First-principles data

[rev-vdW-DF2 on r²SCAN+rVV10 geometries] one Pt atom on free-standing monolayer InSe with one Se vacancy in the upper face (remark: not checked against measurements): barrier to pass through the sheet from its deepest site = 2.90 eV
[RPBE on r²SCAN+rVV10 geometries] a shorted capacitor of wurtzite AlN (0001) between Ti-ended TiN(111) electrodes, 10 cation planes thick, rock-salt TiN strained to fit the film, abrupt single-domain model (remark: the same calculation in r2SCAN+rVV10 missed its lab check; sensitive to spin; includes any change in the interface's bonding): change in the electron barrier on polarization switching (pointing away from the electrode minus toward it) = -0.37 eV